Computed values

Q: What does binary-encounter-Bethe (BEB) theory on G0W0 levels//ωB97X-D3(BJ) give for gaseous Rh(CO)3 (name: tricarbonylrhodium) (remark: not checked against measurements)?
A: The Maxwellian electron-impact ionization rate coefficient at Te = 2 eV is 7e-16 m³/s, the Maxwellian electron-impact ionization rate coefficient at Te = 3 eV is 4.2e-15 m³/s, the Maxwellian electron-impact ionization rate coefficient at Te = 5 eV is 2.2e-14 m³/s and the Maxwellian electron-impact ionization rate coefficient at Te = 10 eV is 1.1e-13 m³/s.

Q: What does RPBE//rev-vdW-DF2 give for an Al/Cu-terminated θ-CuAl2(101) slab with adsorbed CH3 (in-plane cell area 1.41 nm²) (remark: not checked against measurements)?
A: The average chemisorption or physisorption energy per adsorbate at 0.7 per nm², negative if bound is -1.79 eV, the average chemisorption or physisorption energy per adsorbate at 2.8 per nm², negative if bound is -1.77 eV, the average chemisorption or physisorption energy per adsorbate at 4.3 per nm², negative if bound is -1.75 eV, the average chemisorption or physisorption energy per adsorbate at 5.7 per nm², negative if bound is -1.63 eV and the average chemisorption or physisorption energy per adsorbate at 7.1 per nm², negative if bound is -1.52 eV.

Task: estimate the r2SCAN ΔSCF on r2SCAN+rVV10 geometries result for an N atom (in C9H17N2Zr; bonded to 2 C and Zr) of the adsorbed product of the step O-H* + ZrCp(NMe2)3 → O-Zr(C5H5)(NMe2)2* + HNMe2 on am-HfO2 with a surface OH concentration of 6.7 per nm² (adsorbate coverage of 0.84 per nm²) (remark: its lab check passed, but had no case like this; one small patch, and a learned potential made the glass; the product may have lower forms).
Answer: N 1s binding energy (referenced to the vacuum level of the adsorbate-free surface, calibrated to one measured line) 401.83 eV

Q: What does RPBE on r2SCAN geometries give for Pt on Ta's site in amorphous Ir45Ta55 (mean over sites) (remark: not checked against measurements; a learned potential made the glass; only 2 sites gave a value; sites were chosen for an easy hop of the host's atom)?
A: The binding energy of the solute–V_Ta pair at neighbouring sites (positive = bound) is -0.52 eV and the Em (hop into adjacent Ta vacancy) is 0.26 eV.

Task: estimate the HSE06 result for the Pt_Ga defect in beta-gallium(III) oxide (C2/m) (charge 0, spin 1/2, on the Ga site with 6 O at a mean 2.00 Å, about C1 symmetry, nucleus: O with 2 Ga at 1.84 to 1.95 Å and 1 Pt at 2.02 Å, 2.02 Å from the atom with the most spin).
Answer: isotropic ¹⁷O hyperfine constant A_iso -12.3 MHz, anisotropic ¹⁷O hyperfine coupling constant b (A∥ = a + 2b) -3.03 MHz, ¹⁷O quadrupolar coupling constant CQ 6.97 MHz, η 0.52, integrated spin magnetization in the atom's Voronoi volume 0.015 electrons and s-orbital spin population in the atom's PAW sphere 0.001 electrons

Task: estimate the optB86b-vdW result for a parallel bilayer of GaSe-type InS in AbbA BccB stacking (anion positions in capital letters, lowest atomic plane first) (remark: not checked against measurements).
Answer: computed bandgap 1.36 eV

Task: estimate the harmonic transition-state theory on rev-vdW-DF2 result for the reaction Ir(CH2CHCHCH2)(Cp)* → Ir(CH2CHCHCH2)* + (Cp)* on Ir(211) precovered with 5.5 H per nm² (1.82 nm² cell) (remark: this method missed its lab check on clean surfaces' barriers; the barrier may be far too high, as the path may not begin at the reactant's lowest pose; DFT didn't follow the whole path; may be too fast, as any rise to the separated fragments isn't counted).
Answer: log10 of the forward rate constant in s⁻¹ at 200 °C -2.7, log10 of the forward rate constant in s⁻¹ at 300 °C -0.1, log10 of the forward rate constant in s⁻¹ at 400 °C 1.7 and log10 of the probability of reaction per impinging gas molecule at 300 °C, provided the layer does not block it 0.0

Q: What does r2SCAN+rVV10 give for Hf0.5Zr0.5O2 in the monoclinic P21/c phase, Ta substituting on 12.5% of cation sites and N on 6.25% of anion sites (fully relaxed, single Hf14Zr14Ta4O60N4 SQS)?
A: The effective coordination number of O is 3.4, the d_mean(O), bond length is 2.126 Å, the effective coordination number of N is 3.8 and the d_mean(N), bond length is 2.120 Å.